First-principles data

At the DFT (LDA) level, WO3 (space group No. 113) shows a lattice constant a of 7.560 Å, a lattice constant c of 3.835 Å, a density of 7.026 g/cm³ and a mean distance to the nearest neighbour of 1.807 Å. Experimentally, WO3 (monoclinic, P21/c) has a density of 7.2 g/cm³.